DFT results

* Ge(111), with one Br on each top Ge atom, etch step (*Ge)3GeBr + HCl(g) → (*Ge)2GeBrCl + *GeH (HCl breaking the Ge-Ge back bond), 1.25 nm² cell: rev-vdW-DF2//r2SCAN+rVV10 (remark: r2SCAN+rVV10 missed its lab check on barriers) reaction barrier with respect to the adsorbed reactant 3.15 eV, ETS relative to the separated reactants 2.99 eV, reverse barrier 1.25 eV, overall activation barrier (maximum energy increase from any state to a subsequent one) 3.15 eV
* aqueous-phase germanium–silicon bond oxidation of GeH(OH)2-SiH3 (a model cluster for SiGe) with H2O2 as the oxidant and F⁻ present, +3 explicit H2O, [preassociated etchant] = 1 M, stepwise oxidation: PBE0-D3(BJ)/SMD//B3LYP-D4 (remark: this method missed its lab check) ΔG(separated reactants → reactant complex) at 25 °C 7.7 kJ mol⁻¹, Gibbs energy of activation Δ‡G for TS1 measured from the isolated reactants (formation of the Si-F bond, 25 °C) 61.5 kJ mol⁻¹, G_rel of the first intermediate (uncleaved bond) at 25 °C, referenced to the free reactants 14.4 kJ mol⁻¹, ΔG of IM2 relative to isolated reactants at 25 °C (bond broken, vacated site empty) 31.2 kJ mol⁻¹, relative Gibbs energy of intermediate 3 (separated reactants = 0), bond broken and nothing in its place, 25 °C 13.5 kJ mol⁻¹, Gibbs energy of the fourth intermediate relative to the separated reactants (with the bond broken and nothing in its place, 25 °C) 43.3 kJ/mol
* wurtzite ZnO (P63mc), vacancy of O next to a vacancy of Zn, net spin 1 μB at charge +1 and 0 μB at charge 0: hybrid DFT (HSE06) (+/0) donor level above the valence band 0.45 eV, (+/0) donor level below the conduction band 2.10 eV
* α-quartz SiO2 (P3221), C on O's site next to a vacancy of O, net spin 1 μB at charge +3 and 0 μB at charge +2, in a metastable form at charge +2: hybrid DFT (HSE06) (remark: one charge is never the lowest (negative U); the pair isn't bound at some charges; an unsure charge correction) total mass-weighted distortion ΔQ (+3/+2) 9.96 amu^½ Å, largest single-atom relaxation between charge states +3 and +2 1.00 Å